Task: estimate the PBE result for orthorhombic Ga2InN3 (Immm, #71) (on the lattice of Sc2InN3).
Answer: polycrystalline shear modulus in the Voigt-Reuss-Hill approximation 51.04 GPa, E_Hill 132.0 GPa, Poisson's ratio (Hill) 0.293, polycrystalline longitudinal sound velocity 5.063 km/s, aggregate shear-wave velocity V_S 2.739 km/s and θ_D from elastic constants 396.9 K

Task: estimate the SevenNet-0 (machine-learned potential) result for HfSnSi2O8 (I-4m2).
Answer: bulk modulus K 202 GPa

Task: estimate the r2SCAN result for rhombohedral Zr3Mn3Bi2 (R32, #155).
Answer: DOS near E_F (about ±0.2 eV) 0.824 states/eV per atom, spin polarization ratio near the Fermi energy 2.80 % and maximum spin magnetic moment on a single atom 3.562 Bohr magnetons

Q: What does rev-vdW-DF2 give for ZrSnTe4 (P2/m)?
A: The a-axis lattice constant is 6.496 Å, the lattice constant b is 3.955 Å, the c-axis lattice parameter is 7.417 Å, the density ρ is 6.277 g/cm^3, the mean distance to the closest neighbouring atom is 2.919 Å and the conventional-cell β is 90.95 deg.

Q: What does PBE+U give for Cs2Ni2Ge2O7 (P-31m)?
A: The maximum spin magnetic moment on a single atom is 1.810 Bohr magnetons.

Q: What does r2SCAN give for hexagonal ThZn2 (P6/mmm, #191) (on the lattice of ThNi2)?
A: The mean distance to the closest neighbouring atom is 2.574 Å and the avg. NN distance at the Zn site (3 neighbors) is 2.353 Å.

Q: What does PBEsol give for tetragonal Ba2ZrSnO6 (P4/mmm, #123) (+1.5% uniaxial strain along [001])?
A: The volume is 14 Å³ per atom.

Task: estimate the PET-OMAD-S (machine-learned potential) result for orthorhombic Li8SiGeO8 (Amm2, #38) (+1.6% uniaxial strain along [010]).
Answer: strain energy 1.025 meV atom⁻¹ and uniaxial stress (tension positive) 2.244 GPa